First-principles data

r2SCANh predicts that GeNa2Sr (Fm-3m) has a calculated E_g^dir of 0.67 eV, a ρ of 3.35 g/cm^3 and an energy above the convex hull of competing phases of 175 meV/atom.
HSE06 predicts that O6ReTi2 (Pbcn) has a calculated E_g^dir of 2.19 eV.